First-principles data

a free-standing (-111) film of 6 cation layers cut from monoclinic (P21/c) Hf0.5Zr0.5O2, Hf and Zr in alternate planes, bare, doped with 1 Ce for Hf per 44 Å² cell, dopants in the outermost cation layer
functional: r²SCAN on r²SCAN+rVV10 geometries
remark: the same calculation in r2SCAN+rVV10 missed its lab check
segregation energy of Ce from the film's middle, negative if favorable: -1.097 eV per Ce